Calculated properties

[r²SCAN+U] MnAsO₄ in P2₁/c: net magnetic moment = 0.00 μB/atom
[r2SCAN meta-GGA] ZrTa4C5 in R-3m: net magnetic moment = 0.00 μB/atom
[r2SCAN meta-GGA] PaTlF₆ in R3̄m: net magnetic moment = 0.00 μB/atom
[r²SCAN+U] V₂O₃F in Pc: net magnetic moment = 0.50 μB/atom
[DFT (PBE)] Ag₂Sr in Imma: net magnetic moment = 0.00 μB/atom
[r2SCAN meta-GGA] NbTiC₂ in P4/mmm: net magnetic moment = 0.00 μB/atom
[r2SCAN meta-GGA] HfCs₂SeS₂ in Cmcm: net magnetic moment = 0.00 μB/atom
[r²SCAN+U] MnF₃ in Cmmm: net magnetic moment = 1.00 μB/atom
[HSE06 hybrid DFT] K2CuP in Cmcm: net magnetic moment = 0.00 μB/atom
[r²SCAN0] SrZnF4 in I41/a: net magnetic moment = 0.00 μB/atom
[r2SCAN meta-GGA] WCrN₂ in Amm2: net magnetic moment = 0.00 μB/atom
[r²SCAN+rVV10] SnCdTl₂Te₄ in I4̄2m: net magnetic moment = 0.00 μB/atom
[r2SCAN meta-GGA] PdHgCs₂F₆ in I4/mmm: net magnetic moment = 0.00 μB/atom
[r2SCAN meta-GGA] ReB2-type MnB₂ in P6₃/mmc: net magnetic moment = 0.00 μB/atom; vs measured: MnB2 (P6/mmm): saturation moment per atom = 0.19 μB (per Mn atom, corrected for Mn3B4 impurity)
[r²SCAN+rVV10] InSc₂KTe₄ in C2/m: net magnetic moment = 0.00 μB/atom
[r2SCAN meta-GGA] Fe₃TiScSi in P6₃mc: net magnetic moment = 0.69 μB/atom